Calculated properties

Compound; Symmetry; Functional; Result
1T-HfSe2; P-3m1, no. 164; PBE+D3(BJ); "C44 14.24 GPa; Poisson's ratio from the Hill-averaged bulk and shear moduli 0.203"
K2Pb2Si2O7; P-3, no. 147; MACE-MPA-0 (machine-learned potential); "C44 12.96 GPa; Poisson's ratio from the Hill-averaged bulk and shear moduli 0.280; polycrystalline P-wave velocity 3.790 km s⁻¹; isotropic aggregate VS 2.095 km s⁻¹; θD from elastic constants 268.0 K"
Fe2PtNi; P4/mmm; EAM (force field); "C44 85.29 GPa; Poisson's ratio from the Hill-averaged bulk and shear moduli 0.388"
KRbSn2O3; R-3m, no. 166; SevenNet-0+D3(BJ) (machine-learned potential); "C44 9.39 GPa; max. Γ phonon freq. (computed cell) 635.2 cm⁻¹; Poisson's ratio from the Hill-averaged bulk and shear moduli 0.211; polycrystalline P-wave velocity 3.187 km s⁻¹; isotropic aggregate VS 1.929 km s⁻¹; θD from elastic constants 225.6 K"
PdNi4; R-3m; MEAM (force field); "C44 68.15 GPa; Poisson's ratio from the Hill-averaged bulk and shear moduli 0.316; polycrystalline P-wave velocity 5.541 km s⁻¹; isotropic aggregate VS 2.873 km s⁻¹; θD from elastic constants 419.2 K"
Hg5SSe2Te2; R3m, no. 160; PET-MAD-S 1.6 (machine-learned potential); C44 10.80 GPa
Sc4InGaAl2O12; R3; MACE-MPA-0+D3(BJ) (machine-learned potential); "C44 88.07 GPa; max. Γ phonon freq. (computed cell) 700.8 cm⁻¹; E_mix (ref. Sc2InAlO6 and Sc2GaAlO6, both R3) -7.930 meV per atom; Poisson's ratio from the Hill-averaged bulk and shear moduli 0.289; polycrystalline P-wave velocity 7.952 km s⁻¹; isotropic aggregate VS 4.334 km s⁻¹"
Zn5SeTe4; R3m, no. 160; PET-MAD-S 1.6 (machine-learned potential); "C44 22.07 GPa; Poisson's ratio from the Hill-averaged bulk and shear moduli 0.283; polycrystalline P-wave velocity 3.840 km s⁻¹; isotropic aggregate VS 2.113 km s⁻¹; θD from elastic constants 232.8 K"